We ran r2SCAN on orthorhombic Sr4Zn3Al (space group Pmm2, No. 25) and found that its 11 component of the elastic stiffness tensor in Voigt notation is 61.0 GPa, its 12 component of the elastic stiffness tensor in Voigt notation is 17.1 GPa, its 13 component of the elastic stiffness tensor in Voigt notation is 15.8 GPa, its 22 component of the elastic stiffness tensor in Voigt notation is 39.3 GPa, its 23 component of the elastic stiffness tensor in Voigt notation is 24.9 GPa and its 33 component of the elastic stiffness tensor in Voigt notation is 36.4 GPa.
We ran r2SCAN on orthorhombic ScMgZn3 (space group Cmcm, No. 63) and found that its 11 component of the elastic stiffness tensor in Voigt notation is 95.6 GPa, its 12 component of the elastic stiffness tensor in Voigt notation is 47.5 GPa, its 13 component of the elastic stiffness tensor in Voigt notation is 41.4 GPa, its 22 component of the elastic stiffness tensor in Voigt notation is 156 GPa, its 23 component of the elastic stiffness tensor in Voigt notation is 33.8 GPa and its 33 component of the elastic stiffness tensor in Voigt notation is 171 GPa.
When C2H8I2N4S2 (space group C2/c) is calculated with r2SCAN+rVV10, the 44 component of the elastic stiffness tensor in Voigt notation is 11.8 GPa, the 55 component of the elastic stiffness tensor in Voigt notation is 8.5 GPa, the 66 component of the elastic stiffness tensor in Voigt notation is 6.3 GPa, the 15 component of the elastic stiffness tensor in Voigt notation is -0.2 GPa, the 25 component of the elastic stiffness tensor in Voigt notation is 3.5 GPa and the 35 component of the elastic stiffness tensor in Voigt notation is 6.2 GPa.
We ran r2SCAN on orthorhombic VIrP (space group Pnma, No. 62) and found that its 11 component of the elastic stiffness tensor in Voigt notation is 323 GPa, its 12 component of the elastic stiffness tensor in Voigt notation is 149 GPa, its 13 component of the elastic stiffness tensor in Voigt notation is 153 GPa, its 22 component of the elastic stiffness tensor in Voigt notation is 362 GPa, its 23 component of the elastic stiffness tensor in Voigt notation is 143 GPa and its 33 component of the elastic stiffness tensor in Voigt notation is 444 GPa.
We ran r2SCAN on tetragonal ordered Fe3Ga0.2Al0.8 (space group P4/mmm, No. 123) and found that its 11 component of the elastic stiffness tensor in Voigt notation is 180 GPa, its 12 component of the elastic stiffness tensor in Voigt notation is 165 GPa, its 13 component of the elastic stiffness tensor in Voigt notation is 169 GPa, its 33 component of the elastic stiffness tensor in Voigt notation is 175 GPa, its 44 component of the elastic stiffness tensor in Voigt notation is 141 GPa and its 66 component of the elastic stiffness tensor in Voigt notation is 126 GPa.
We ran r2SCAN on monoclinic Co3Te4 (space group C2/m, No. 12) and found that its 44 component of the elastic stiffness tensor in Voigt notation is 52.7 GPa, its 55 component of the elastic stiffness tensor in Voigt notation is 44.1 GPa, its 66 component of the elastic stiffness tensor in Voigt notation is 37.2 GPa, its 15 component of the elastic stiffness tensor in Voigt notation is -11.2 GPa, its 25 component of the elastic stiffness tensor in Voigt notation is 3.8 GPa and its 35 component of the elastic stiffness tensor in Voigt notation is -4.5 GPa.
When hexagonal La10Ge3Sb3 (space group P-62m, No. 189) is calculated with r2SCAN, the 11 component of the elastic stiffness tensor in Voigt notation is 98.6 GPa, the 12 component of the elastic stiffness tensor in Voigt notation is 39.9 GPa, the 13 component of the elastic stiffness tensor in Voigt notation is 29.1 GPa, the 33 component of the elastic stiffness tensor in Voigt notation is 77.7 GPa and the 44 component of the elastic stiffness tensor in Voigt notation is 26.6 GPa.
We ran r2SCAN on Pb2Cu(BO3)2 (space group P21/c) and found that its 46 component of the elastic stiffness tensor in Voigt notation is 2.9 GPa.
When HfFe2Si2 (space group Pbcm) is calculated with r2SCAN, the 11 component of the elastic stiffness tensor in Voigt notation is 380 GPa, the 12 component of the elastic stiffness tensor in Voigt notation is 103 GPa, the 13 component of the elastic stiffness tensor in Voigt notation is 64.2 GPa, the 22 component of the elastic stiffness tensor in Voigt notation is 317 GPa, the 23 component of the elastic stiffness tensor in Voigt notation is 73.7 GPa and the 33 component of the elastic stiffness tensor in Voigt notation is 363 GPa.
We ran r2SCAN on monoclinic CuAl (space group Cm, No. 8) and found that its 11 component of the elastic stiffness tensor in Voigt notation is 218 GPa, its 12 component of the elastic stiffness tensor in Voigt notation is 105 GPa, its 13 component of the elastic stiffness tensor in Voigt notation is 80.8 GPa, its 22 component of the elastic stiffness tensor in Voigt notation is 193 GPa, its 23 component of the elastic stiffness tensor in Voigt notation is 80.5 GPa and its 33 component of the elastic stiffness tensor in Voigt notation is 225 GPa.
When triclinic C12H14N4NiO6 (space group P-1, No. 2) is calculated with r2SCAN+rVV10, the 44 component of the elastic stiffness tensor in Voigt notation is 11.0 GPa, the 55 component of the elastic stiffness tensor in Voigt notation is 20.9 GPa, the 66 component of the elastic stiffness tensor in Voigt notation is 11.6 GPa, the 14 component of the elastic stiffness tensor in Voigt notation is 10.0 GPa, the 15 component of the elastic stiffness tensor in Voigt notation is -16.7 GPa and the 16 component of the elastic stiffness tensor in Voigt notation is -13.4 GPa.
When monoclinic Co7Ga3 (space group C2/m, No. 12) is calculated with r2SCAN, the 44 component of the elastic stiffness tensor in Voigt notation is 119 GPa, the 55 component of the elastic stiffness tensor in Voigt notation is 95.7 GPa, the 66 component of the elastic stiffness tensor in Voigt notation is 63.0 GPa, the 15 component of the elastic stiffness tensor in Voigt notation is 16.9 GPa, the 25 component of the elastic stiffness tensor in Voigt notation is 34.3 GPa and the 35 component of the elastic stiffness tensor in Voigt notation is -46.3 GPa.
When defect chalcopyrite CdIn2Se4 (space group I-4, No. 82) is calculated with r2SCAN+rVV10, the 11 component of the elastic stiffness tensor in Voigt notation is 44.5 GPa, the 12 component of the elastic stiffness tensor in Voigt notation is 26.0 GPa, the 13 component of the elastic stiffness tensor in Voigt notation is 28.4 GPa, the 33 component of the elastic stiffness tensor in Voigt notation is 47.2 GPa, the 44 component of the elastic stiffness tensor in Voigt notation is 24.6 GPa and the 66 component of the elastic stiffness tensor in Voigt notation is 23.6 GPa.
We ran r2SCAN on PrCu2Ge2 (space group I4/mmm) and found that its 11 component of the elastic stiffness tensor in Voigt notation is 192 GPa, its 12 component of the elastic stiffness tensor in Voigt notation is 48.9 GPa, its 13 component of the elastic stiffness tensor in Voigt notation is 75.7 GPa, its 33 component of the elastic stiffness tensor in Voigt notation is 166 GPa, its 44 component of the elastic stiffness tensor in Voigt notation is 68.8 GPa and its 66 component of the elastic stiffness tensor in Voigt notation is 54.5 GPa.
We ran r2SCAN+rVV10 on C7H7CoNO6 (space group C2/c) and found that its 44 component of the elastic stiffness tensor in Voigt notation is 9.4 GPa, its 55 component of the elastic stiffness tensor in Voigt notation is 6.1 GPa, its 66 component of the elastic stiffness tensor in Voigt notation is 19.4 GPa, its 15 component of the elastic stiffness tensor in Voigt notation is 1.5 GPa, its 25 component of the elastic stiffness tensor in Voigt notation is -0.9 GPa and its 35 component of the elastic stiffness tensor in Voigt notation is 2.4 GPa.
We ran r2SCAN on Fe2Pd6Ag (space group C2/m) and found that its 11 component of the elastic stiffness tensor in Voigt notation is 245 GPa, its 12 component of the elastic stiffness tensor in Voigt notation is 131 GPa, its 13 component of the elastic stiffness tensor in Voigt notation is 119 GPa, its 22 component of the elastic stiffness tensor in Voigt notation is 210 GPa, its 23 component of the elastic stiffness tensor in Voigt notation is 157 GPa and its 33 component of the elastic stiffness tensor in Voigt notation is 230 GPa.